crystal; system; functional; remark; Mo 3d5/2 core-level binding energy (CLBE, Fermi-level reference, aligned to one measured peak) [eV]; Mo 3d5/2 CLS relative to the substrate component [eV]
pristine Mo(110); "surface Mo atom (bonded to H and 10 Mo; level with the adsorbate-free surface's top heavy atom; one of 2 alike) beside reacted AlH3(NMe3) (split into C3H11AlN (on Mo) and H (on Mo)), θ = 0.89 nm⁻²"; RPBE ΔSCF on r2SCAN+rVV10 geometries; "its lab check passed, but had no case like this; other products may be lower"; 227.71; -0.19